First-principles data

Calculations on the gas-phase dissociative ionization e⁻ + CH2F2 → CH2F + F⁺ + 2 e⁻ with B2GP-PLYP-D3(BJ)//ωB97X-D3(BJ) (remark: this method's mean absolute error is over its lab check's limit) yield a thermochemical threshold energy at 0 K of 22.37 eV.
With PBE0-D3(BJ)//ωB97X-D3(BJ), we obtain for the reaction Al(CF₃)₂(g) + e⁻ → Al(CF₃)(g) + CF₃⁻(g) (remark: not checked against measurements) a thermochemical threshold energy at 0 K of 0.14 eV.
With PBE0-D3(BJ)//ωB97X-D3(BJ), we obtain for the gas-phase dissociative electron attachment e⁻ + GaH(NMe2) → GaH⁻ + NMe2 (remark: not checked against measurements) a thermochemical threshold energy at 0 K of 1.42 eV.
With ωB97M-V//ωB97X-D3(BJ), we obtain for the gas-phase dissociative electron attachment e⁻ + WPhCl5 → WPhCl4 + Cl⁻ (remark: not checked against measurements; far from the other functionals) a thermochemical threshold energy at 0 K of -1.98 eV.
With B2GP-PLYP-D3(BJ)//ωB97X-D3(BJ), we obtain for the gas-phase dissociative electron attachment e⁻ + SiClBr → SiCl⁻ + Br (remark: not checked against measurements) a thermochemical threshold energy at 0 K of 2.53 eV.
Calculations on the gas-phase dissociative ionization e⁻ + ZrCl4(SMe2) → ZrCl4⁺ + Me2S + 2 e⁻ with PBE0-D3(BJ)//ωB97X-D3(BJ) (remark: not checked against measurements) yield a thermochemical threshold energy at 0 K of 11.91 eV.
Calculations on dissociative ionization of gaseous CrOBr into CrBr + O⁺ + 2 e⁻ by electron impact with ωB97M-V//ωB97X-D3(BJ) (remark: not checked against measurements) yield a thermochemical threshold energy at 0 K of 18.37 eV.
With PBE0-D3(BJ)//ωB97X-D3(BJ), we obtain for dissociative electron attachment to gas-phase Co(SiH₃)(CO)₃ producing Co(SiH₃)(CO)₂⁻ and CO (remark: not checked against measurements; the double hybrid and the other functionals disagree) a thermochemical threshold energy at 0 K of -0.44 eV.
Calculations on the gas-phase dissociative ionization e⁻ + HNMe2 → NHMe + CH3⁺ + 2 e⁻ (parent molecule: dimethylamine) with ωB97M-V//ωB97X-D3(BJ) yield a thermochemical threshold energy at 0 K of 13.17 eV.
With PBE0-D3(BJ)//ωB97X-D3(BJ), we obtain for the gas-phase ion-pair formation e⁻ + CuCp(C2H4) → Cu(C2H4)⁺ + Cp⁻ + e⁻ (remark: not checked against measurements) a thermochemical threshold energy at 0 K of 7.94 eV.
Calculations on the gas-phase dissociative ionization e⁻ + Te(OH)(OiPr) → Te(OiPr) + OH⁺ + 2 e⁻ with PBE0-D3(BJ)//ωB97X-D3(BJ) (remark: not checked against measurements) yield a thermochemical threshold energy at 0 K of 15.72 eV.
Calculations on the gas-phase dissociative electron attachment e⁻ + CHI2 → CHI + I⁻ with PBE0-D3(BJ)//ωB97X-D3(BJ) (remark: not checked against measurements; a ground state's spin is unsure) yield a thermochemical threshold energy at 0 K of -0.22 eV.